DFT results

[RPBE on r²SCAN geometries] interstitial Ge in amorphous Ru46W28N26, largest-void insertion with ionic relaxation, mean of the per-site values (remark: the same calculation in r2SCAN missed its lab check; a learned potential made the glass; other atoms move most in some hops; single hops understate the barrier to diffusion): barrier of the easiest single hop = 1.21 eV
[optB88-vdW//rev-vdW-DF2] reaction Ru(cymene)(tmm)* + O* → Ru(cyclo[C(C(CH3)2)CHCHC(CH3)CHCH])(tmm)* + OH* on Ru(0001) precovered with 7.5 O per nm², 1.59 nm² cell, cymene: p-cymene, tmm: trimethylenemethane (remark: the same calculation in rev-vdW-DF2 missed its lab check on clean surfaces' barriers; the clean surface's cell may differ in width; the clean surface's value is doubtful): energy of the transition state less that on the clean surface, both relative to the gas = 0.50 eV
[rev-vdW-DF2] Mg_5 adsorbed on F-covered α-cristobalite SiO2(101) (4.9 F/nm²), lowest-energy structure found, unreacted with the surface (remark: the same calculation in r2SCAN+rVV10 missed its lab check): binding energy per atom against isolated adatoms (positive if bound) = 0.21 eV, energy to detach one atom as an isolated adatom = 0.24 eV, energy per atom relative to the bulk metal = 1.03 eV, binding energy per atom against free atoms (positive if bound) = 0.34 eV, energy to split into adsorbed clusters of 3 and 2 atoms = 0.78 eV
[r²SCAN+rVV10 on rev-vdW-DF2 geometries] pristine Al(111), ordered monolayer of the alkyne C14H26 (R-C≡CH → RCC* + ½ H2, R = dodecyl) (remark: not checked against measurements; a thicker slab binds a little more weakly; a small difference, which magnifies errors): reaction energy per added molecule (on going from 3.63 to 4.15 per nm², negative if favourable) = -1.2 eV, reaction energy per added molecule (on going from 4.15 to 4.84 per nm², negative if favourable) = -1.2 eV